Within DFT (r2SCAN), a Ga-on-Rh substitution in tetragonal CaRhN (space group No. 131) (1 in 8) is found to have a substitution energy of 0.44 eV.
Within DFT (r2SCAN), a Ni-on-Rh substitution in rhombohedral Sr<sub>3</sub>InRhO<sub>6</sub> (space group No. 167) (1 in 4) (remark: doubtful: the run may have ended in a false, metastable or unconverged electronic or spin state) is found to have a substitution energy of 0.30 eV.
Br substituting for Cl in Ag2ClF2 (space group Fddd) (1 in 6) was studied in hybrid DFT (HSE06) (remark: doubtful: the cells may differ in a second way, such as a distortion that only some of them made, so their differences needn't come from the stated change), where its substitution energy equals -0.01 eV.
Within r²SCAN+D3(BJ), a Cd-on-Ga substitution (14-fold site) in tetragonal YRh<sub>4</sub>CuGa<sub>2</sub> (space group No. 123) (1 in 8) is found to have a substitution energy of 1.18 eV.